First-principles data

KInH (R3̄m), (112̄0) slab, d_slab = 10.2 Å by GGA-PBEsol => surface energy per unit area 0.43 J m-2
CoIn₈ (P6̄2m), (101̄0) slab, d_slab = 13.5 Å by HSE (remark: doubtful: it includes the strain energy of another functional's geometry) => surface energy per unit area 0.49 J m-2
Hf₄Co₇Ge₆ (Im3̄m), Cd_Ge, 1/12 substitution by LDA (remark: doubtful: it includes the strain energy of another functional's geometry) => substitutional energy 2.04 eV
Ru₂Ni₃Al₅ (Cmmm) by r²SCAN => enthalpy of formation -0.72 eV per atom
CaAuGa (C2/m), (001) slab, d_slab = 10.7 Å by r²SCAN => surface energy per unit area 0.65 J m-2
RbAuS₂ (Cmcm), (100) slab, d_slab = 5.7 Å by HSE => mean nearest-neighbour distance 2.555 Å, z_max − z_min of the slab's atomic positions 2.979 Å, shortest interatomic distance 2.338 Å
CdZn₂Te₃ (P3m1), V_Zn⁰ (site 4 of 4), 36 atoms per supercell by HSE (remark: doubtful: the moment doesn't fit the electron count, so bands are partly filled on this k-mesh) => calculated largest gap near EF 1.391 eV, calculated energy separation between the highest filled and lowest empty states 0.000 eV, total spin moment ms of the cell 0.999 μ_B, maximum spin magnetic moment on a single atom 0.142 μ_B
Ti₂V₂C₃N (R3̄m), (112̄0) slab, d_slab = 5.9 Å by r²SCAN => work function Φ 3.98 eV
Ba2Cd2As3 (C2/m), Cu substituting for Cd (site 2 of 2), 1 in 12 by BLYP+D3 (remark: doubtful: it includes the strain energy of another functional's geometry) => substitutional energy 1.02 eV
rhombohedral LaCuO₃ by r2SCAN+SOC => N(E) within ~0.4 eV of EF 0.242 states/eV per atom
ordered RhAl₀.₁₂₅Ga₀.₈₇₅ (R3) by PET-OMAD-S+D3(BJ) (machine-learned potential) => Hill shear modulus 65.33 GPa, Hill-averaged Young's modulus 176.6 GPa, maximum zone-centre phonon frequency ω_max of the modelled cell 366.7 1/cm, energy of mixing ΔE_mix (reference states: RhAl and RhGa, both in space group P213) -0.492 meV/atom, VRH Poisson's ratio 0.351, polycrystalline longitudinal sound velocity 5.233 km/s
YScRhPt (P4mm) by LDA (remark: doubtful) => N(E) within ~0.2 eV of EF 0.492 states/eV per atom, mean carrier speed at the Fermi energy 5.583 10⁵ m/s
Pd₄Ag (R3̄m), (101̄1) slab, d_slab = 9.5 Å by BEEF-vdW => calculated Eg 0.00 eV
In₂AlP₃ (C2) by r2SCAN0 => calculated largest gap near EF 3.159 eV, calculated energy separation between the highest filled and lowest empty states 3.159 eV
Hf₄C₃S (R3̄m), Hᵢ⁰, 32-atom cell, μi = μi(pure element) by r2SCAN+D3(BJ) => ΔEf 1.24 eV
MgV₂Rh₃ (P4/mmm) by r²SCAN => calculated Eg 0.00 eV
Ge4Si3 (Cm), neutral Li interstitial, 42-atom cell, Ge-rich by r²SCAN => ΔEf 0.46 eV
YAsSe (Pnma), (010) slab, d_slab = 9.6 Å by PET-OMAD-S+D3(BJ) (machine-learned potential) => surface energy per unit area 1.68 J m-2
Pu2C3-type Gd₂C₃, Ba_Gd, doped with 6.25% barium by HSEsol => N(E) within ~0.4 eV of EF 0.243 states/eV per atom, near-EF spin polarization -13.72 %, total spin moment ms of the cell 106.6 μ_B, maximum spin magnetic moment on a single atom 7.045 μ_B
TiMoAlN (P3̄m1), Cl_N (next to 6 Mo), 1/8 substitution by r²SCAN => N(E) within ~0.4 eV of EF 0.495 states/eV per atom
Sr3PdP4 (Immm), Ca substituting for Sr (8-fold site), 1 in 12 by optB88-vdW (remark: doubtful: it includes the strain energy of another functional's geometry) => substitutional energy 0.26 eV
Ba₂LaAu (P4mm), (110) slab, d_slab = 11.1 Å by HSE => N(E) within ~0.2 eV of EF 1.014 states/eV per atom
ordered GaP₀.₅As₀.₅ (P4̄m2), V_Ga⁰ (next to 4 P), 32-atom cell, μi = μi(pure element) by GGA-PBEsol (remark: doubtful) => ΔEf 3.94 eV
K₂AcLaS₄ (P2/m), V_Ac⁰, 32-atom cell, μi = μi(pure element) by optPBE-vdW (remark: doubtful: it includes the strain energy of another functional's geometry) => ΔEf 9.97 eV